First-principles data

Within BEEF-vdW on rev-vdW-DF2 geometries, an ordered monolayer of the carboxylic acid C11H5F17O2 (R-COOH → RCOO* + H*, R = 1H,1H,2H,2H-perfluorodecyl, H* on a surface anion) on bare TiO2(110) in the rutile structure (Γ = 2.61 molecules nm⁻², 1/cell) (remark: this kind of calculation missed its lab check; sensitive to the slab's thickness; such changes were mostly too negative) is found to have a change in work function on coating (the step in the vacuum level, with no band bending) of -0.12 eV.
An ordered monolayer of the sulfonic acid C6H6O3S (R-SO3H → RSO3* + H*, R = phenyl, H* on a surface anion) on bare (1-102) surface of α-Al2O3 (Γ = 2.74 molecules nm⁻², 2/cell) was studied in optB88-vdW on rev-vdW-DF2 geometries (remark: this kind of calculation missed its lab check; such changes were mostly too negative), where its change in work function on coating (the step in the vacuum level, with no band bending) equals -0.82 eV.
An ordered monolayer of the thiol C7H8S (R-SH → RS* + ½ H2, R = benzyl) on Rh(111) (clean surface) (Γ = 4.02 molecules nm⁻², 2/cell) was studied in rev-vdW-DF2 (remark: this kind of calculation missed its lab check; such changes were mostly too negative), where its change in work function on coating equals -1.58 eV.
Within optB88-vdW on rev-vdW-DF2 geometries, an ordered monolayer of the phosphonic acid C6H7O3P (R-PO(OH)2 → RPO3* + H2, R = phenyl) on Ni(111) (clean surface) (Γ = 3.21 molecules nm⁻², 1/cell) (remark: this kind of calculation missed its lab check; such changes were mostly too negative; noisy by about 0.05 eV) is found to have a change in work function on coating of -1.22 eV.
Within optB88-vdW on rev-vdW-DF2 geometries, an ordered monolayer of the thiol C4H10S (R-SH → RS* + H*, R = butyl, H* on a surface anion) on bare tetragonal SrTiO3(001), SrO-ended (Γ = 4.95 molecules nm⁻², 3/cell) (remark: this kind of calculation missed its lab check; such changes were mostly too negative; protons moved, so the layer isn't quite the equation's product) is found to have a change in work function on coating (the step in the vacuum level, with no band bending) of 1.96 eV.
Within BEEF-vdW on rev-vdW-DF2 geometries, an ordered monolayer of the alkyne C6H10 (R-C≡CH → RCC* + ½ H2, R = butyl) on Pt(111) (clean surface) (Γ = 3.75 molecules nm⁻², 1/cell) (remark: this kind of calculation missed its lab check; such changes were mostly too negative) is found to have a change in work function on coating of -2.17 eV.
An ordered monolayer of the carboxylic acid C5H10O2 (R-COOH → RCOO* + ½ H2, R = butyl) on bare θ-TaN(0001), ending in Ta (4.48 molecules per nm², 1 per cell) was studied in r2SCAN+rVV10 on rev-vdW-DF2 geometries (remark: this kind of calculation missed its lab check; such changes were mostly too negative; a carboxylate has bent over, and binds through its carbon too), where its change in work function on coating equals -2.57 eV.
An ordered monolayer of the phosphonic acid C12H11O3P (R-PO(OH)2 → RPO3H* + H*, R = biphenyl-4-yl, H* on a surface anion) on bare (10-10) surface of AlN (Γ = 2.59 molecules nm⁻², 2/cell) was studied in BEEF-vdW on rev-vdW-DF2 geometries (remark: this kind of calculation missed its lab check; such changes were mostly too negative; protons moved, so the layer isn't quite the equation's product), where its change in work function on coating (the step in the vacuum level, with no band bending) equals 1.60 eV.
An ordered monolayer of the phosphonic acid C6H2F5O3P (R-PO(OH)2 → RPO3H* + ½ H2, R = pentafluorophenyl) on Mo(110) (clean surface) (Γ = 4.09 molecules nm⁻², 2/cell) was studied in r2SCAN+rVV10 on rev-vdW-DF2 geometries (remark: this kind of calculation missed its lab check; such changes were mostly too negative), where its change in work function on coating equals -0.93 eV.
Within BEEF-vdW on rev-vdW-DF2 geometries, an ordered monolayer of the phosphonic acid C11H25O4P (R-PO(OH)2 → RPO3H* + ½ H2, R = 11-hydroxyundecyl) on bare RuAl(110) (3.19 molecules per nm², 2 per cell) (remark: this kind of calculation missed its lab check; r2SCAN+rVV10's magnetism here may be an artefact; such changes were mostly too negative) is found to have a change in work function on coating of -0.57 eV.
Within r2SCAN+rVV10 on rev-vdW-DF2 geometries, an ordered monolayer of the carboxylic acid C12H24O2 (R-COOH → RCOO* + ½ H2, R = undecyl) on bare Al(111) (4.15 molecules per nm², 2 per cell) (remark: this kind of calculation missed its lab check; such changes were mostly too negative; a thicker slab binds a little more weakly) is found to have a change in work function on coating of -1.59 eV.
An ordered monolayer of the sulfonic acid C10H5F17O3S (R-SO3H → RSO3* + H*, R = 1H,1H,2H,2H-perfluorodecyl, H* on a surface anion) on bare SnO2(110) in the rutile structure (Γ = 2.33 molecules nm⁻², 1/cell) was studied in optB88-vdW on rev-vdW-DF2 geometries (remark: this kind of calculation missed its lab check; sensitive to the slab's thickness; such changes were mostly too negative), where its change in work function on coating (the step in the vacuum level, with no band bending) equals -0.85 eV.
An ordered monolayer of the alcohol C18H38O (R-OH → RO* + ½ H2, R = octadecyl) on bare (100) surface of TiN (Γ = 3.74 molecules nm⁻², 1/cell) was studied in r2SCAN+rVV10 on rev-vdW-DF2 geometries (remark: this kind of calculation missed its lab check; such changes were mostly too negative), where its change in work function on coating equals 0.16 eV.
Within rev-vdW-DF2, an ordered monolayer of the phosphonic acid C12H24F3O3P (R-PO(OH)2 → RPO3H* + ½ H2, R = 12,12,12-trifluorododecyl) on Au(111) (clean surface) (Γ = 4.58 molecules nm⁻², 1/cell) (remark: this kind of calculation missed its lab check; such changes were mostly too negative; without the herringbone reconstruction) is found to have a change in work function on coating of 0.30 eV.
Within BEEF-vdW on rev-vdW-DF2 geometries, an ordered monolayer of the aminosilane C16H21NSi (O-H* + R-SiMe2(NMe2) → O-SiMe2R* + HNMe2, R = biphenyl-4-yl) on 4H-SiC(0001), with one OH on each top Si atom (Γ = 2.44 molecules nm⁻², 1/cell) (remark: this kind of calculation missed its lab check; on the hexagonally stacked one of this polytype's two terraces; such changes were mostly too negative; the uncoated slab has two close forms, which differ in work function) is found to have a change in work function on coating (the step in the vacuum level, with no band bending) of -0.05 eV.
Within r2SCAN+rVV10 on rev-vdW-DF2 geometries, an ordered monolayer of the thiol C18H38S (R-SH → RS* + ½ H2, R = octadecyl) on Ta(110) (clean surface) (Γ = 3.72 molecules nm⁻², 2/cell) (remark: this kind of calculation missed its lab check; such changes were mostly too negative) is found to have a change in work function on coating of -2.30 eV.
An ordered monolayer of the carboxylic acid C13H23F3O2 (R-COOH → RCOO* + ½ H2, R = 12,12,12-trifluorododecyl) on bare NiAl(110) (3.46 molecules per nm², 2 per cell) was studied in BEEF-vdW on rev-vdW-DF2 geometries (remark: this kind of calculation missed its lab check; such changes were mostly too negative), where its change in work function on coating equals -0.88 eV.
An ordered monolayer of the sulfonic acid C12H26O3S (R-SO3H → RSO3* + H*, R = dodecyl, H* on a surface anion) on bare β-Ga2O3(010) (4.37 molecules per nm², 3 per cell) was studied in BEEF-vdW on rev-vdW-DF2 geometries (remark: this kind of calculation missed its lab check; such changes were mostly too negative), where its change in work function on coating (the step in the vacuum level, with no band bending) equals -1.17 eV.